Computed values

Compound	System	Functional	Remark	Result
polar orthorhombic (Pca21) ZrO2 with Sr on 3.12% of the cation sites and Nb on 6.25% of the cation sites	stress-free, one quasi-random Zr29Nb2SrO64 cell, uniform polarization reversal with the polar and spacer layers swapping roles	DFT (LDA)	the same calculation in r2SCAN+rVV10 missed its lab check; real films switch at far lower fields	intrinsic coercive field from the maximum slope of the switching path, forward 9.5 MV/cm; Ec (intrinsic, max. path slope, backward) 9.3 MV/cm
wurtzite AlN	Hf-O pair (Hf_Al–O_N), charge -1, spin 1/2, about Cs symmetry, nucleus: O with 3 Al at 1.78 to 1.94 Å and 1 Hf at 2.08 Å, part of the defect, 2.08 Å from the atom with the most spin	DFT-HSE06	-	¹⁷O principal hyperfine coupling constant (smallest in magnitude) -2.88 MHz; ¹⁷O principal hyperfine coupling constant (middle by magnitude) 6.11 MHz; ¹⁷O principal hyperfine coupling constant (largest in magnitude) 8.67 MHz; core-polarisation term of the isotropic ¹⁷O HFCC 1.41 MHz